First-principles data

PtNiGe2 (space group P21/m), (010)-oriented surface, 5.4 Å thick; DFT-PBE; work function 4.62 eV
Cr3Se4 (space group C2/m), (001)-oriented surface, 11.2 Å thick; DFT (LDA); net magnetic moment 1.36 μB/atom
TiZrCN (space group P4/mmm), (110)-oriented surface, 9.0 Å thick; DFT-r2SCAN; surface energy 1.30 J/m2
cubic diamond (C), neutral carbon vacancy, 32-atom host supercell; DFT-PBE; net spin moment of the cell 2 μB; largest spin moment on one atom 0.202 μB